a-InGaZnO (In:Ga:Zn = 2:1:2), O atom (bonded to 2 In and 1 Zn; 2.66 Å from the defect) at interstitial H (charge -1; as H on metal; nearest metals Ga at 1.6 Å, Ga at 1.9 Å, Zn at 3.1 Å, In at 3.1 Å and Ga at 3.4 Å) by r2SCAN (remark: not checked against measurements; a learned potential made the glass; usually not the lowest form at this charge; includes a lasting rearrangement of the glass; without the cell's charged background, about 0.2 eV higher per unit of positive charge; with the core hole its sign may differ) -> O 1s BE shift (initial state only) vs. mean O BE of the defect-free film -0.14 eV, change in the atom's initial-state O 1s binding energy on introducing the defect 0.75 eV